Simulation summary

| compound | case | theory | remark | result |
|---|---|---|---|---|
| V_O in a-InGaZnO4 (cooling rate 3 K/ps) | realization no. 3 of the 168-atom cell | HISS + transition-state theory with r²SCAN prefactors | a learned potential made the glass; not checked against measurements | activation energy of the defect's diffusivity (charge +2, 100 to 400 °C) 1.57 eV; log10 of the diffusivity's Arrhenius prefactor in cm²/s (charge +2, 100 to 400 °C) -0.6 |
| O vacancy in amorphous In–Ga–Zn–O with a cation ratio In:Ga:Zn of 1:1:2 | realization no. 4 of the 162-atom cell | r²SCAN + transition-state theory | a learned potential made the glass; not checked against measurements; corrected for the glass's own relaxation | activation energy of the defect's diffusivity (charge +2, 100 to 400 °C) 1.00 eV; log10 of the diffusivity's Arrhenius prefactor in cm²/s (charge +2, 100 to 400 °C) -2.0 |
| hydrogen interstitial defect in a-Ga-Zn-O, Ga/Zn = 1/5 | realization no. 1 of the 150-atom cell | r²SCAN + transition-state theory | a learned potential made the glass; the activation energy is too high, to judge by measurements | activation energy of the defect's diffusivity (charge +1, 100 to 400 °C) 1.30 eV; log10 of the diffusivity's Arrhenius prefactor in cm²/s (charge +1, 100 to 400 °C) -0.8 |
| O vacancy in a-Ga2O3 | realization no. 7 of the 180-atom cell | HSE06 (relaxed in HSE06) + transition-state theory with r²SCAN prefactors | a learned potential made the glass; not checked against measurements; corrected for the glass's own relaxation | activation energy of the defect's diffusivity (charge +2, 100 to 400 °C) 1.54 eV; log10 of the diffusivity's Arrhenius prefactor in cm²/s (charge +2, 100 to 400 °C) -1.1 |
| oxygen vacancy (V_O) in amorphous gallium zinc oxide with Ga:Zn = 1:1 | realization no. 7 of the 162-atom cell | DD-PBE0 + transition-state theory with r²SCAN prefactors | a learned potential made the glass; not checked against measurements | activation energy of the defect's diffusivity (charge +2, 100 to 400 °C) 1.85 eV; log10 of the diffusivity's Arrhenius prefactor in cm²/s (charge +2, 100 to 400 °C) -0.6 |
| hydrogen interstitial defect in a-In-Ga-O, In/Ga = 3/1 | sample mean | DD-PBE0 + transition-state theory with r²SCAN prefactors | a learned potential made the glass; the activation energy is too high, to judge by measurements | activation energy of the defect's diffusivity (charge +1, 100 to 400 °C) 1.22 eV |
| hydrogen interstitial (H_i) in a-In-Ga-Zn-O with In:Ga:Zn = 1:3:2 | realization no. 2 of the 168-atom cell | r²SCAN + transition-state theory | a learned potential made the glass; the activation energy is too high, to judge by measurements | activation energy of the defect's diffusivity (charge +1, 100 to 400 °C) 1.31 eV; log10 of the diffusivity's Arrhenius prefactor in cm²/s (charge +1, 100 to 400 °C) -0.9 |
| hydrogen interstitial (H_i) in a-In-Ga-Zn-O with In:Ga:Zn = 2:1:1 | realization no. 3 of the 171-atom cell | HISS + transition-state theory with r²SCAN prefactors | a learned potential made the glass; the activation energy is too high, to judge by measurements; the highest saddle's energy is only estimated | activation energy of the defect's diffusivity (charge +1, 100 to 400 °C) 1.62 eV; log10 of the diffusivity's Arrhenius prefactor in cm²/s (charge +1, 100 to 400 °C) 0.1 |